Calculated properties

According to PBEsol on HSE06 geometries, a Mn dopant on a Ga site in wurtzite GaN in P6_3mc (charge +1, spin 3/2, about Cs symmetry, nucleus: Mn with 4 N at 1.87 to 1.91 Å, part of the defect and with the most spin) (remark: not checked against measurements) has a CQ(⁵⁵Mn) of 68.9 MHz.